Computed values

1. Fe₂CoNi (I4̄m2, tetragonal): PET-OMat-S (machine-learned potential) V/N 11.3 A^3/atom
2. GaAl₄P₅ (Imm2, orthorhombic): PBE V/N 20.9 A^3/atom
3. HfGeSi₄N₈ (I4̄, tetragonal): PBEsol V/N 10.8 A^3/atom
4. HfGeZrTiO8 (I-4): SCAN V/N 10.5 A^3/atom